Computed values

Task: estimate the PBEsol+D3(BJ) result for ZnGeSb₂ in R3m, #160.
Answer: theoretical energy gap 0.00 eV